Calculated properties

face-centered cubic hafnium metal, (210) face by DFT (r2SCAN) => surface energy per unit area 1.95 J/m^2
Zn₂Si₂SbAs₃ [#5], (001) face by DFT (r2SCAN) => surface energy per unit area 0.67 J/m^2
zinc scandium aluminum oxide ZnScAlO₄ [#63], (112) face by DFT (r2SCAN) => surface energy per unit area 1.21 J/m^2
Ag₂₄OS₇F₈ [#146], (112̄3) face by DFT (r2SCAN) => surface energy per unit area 0.37 J/m^2
Cs₂KSbBr₆ [#225], (211) face by r²SCAN+rVV10 (remark: perhaps lowered by a distortion) => surface energy per unit area 0.21 J/m^2
lead cadmium titanium oxide Pb₇CdTi₁₂O₃₂ [#8], (112̄) face by r²SCAN+rVV10 => surface energy per unit area 0.67 J/m^2
CoGe2 [Cmce], (311) surface, no spin by DFT (PBEsol) => surface energy per unit area 1.36 J/m^2
lanthanum(III) formate [#160], (112̄0) face by DFT (r2SCAN) => surface energy per unit area 0.26 J/m^2
nickel titanium silicide Ni₂TiSi [#194], (101̄6) face, NM calculation by DFT (r2SCAN) => surface energy per unit area 2.48 J/m^2
Ba2PrGaS5 [Fmmm], (111) surface by DFT (r2SCAN) (remark: perhaps lowered by a distortion) => surface energy per unit area 0.53 J/m^2
Hf2Pd2In [P4/mbm], (211) surface by DFT (r2SCAN) => surface energy per unit area 1.68 J/m^2
hafnium rhenium oxide Hf₁₅ReO₃₂ [#8], (101̄) face by DFT (r2SCAN) (remark: may be polar) => surface energy per unit area 1.38 J/m^2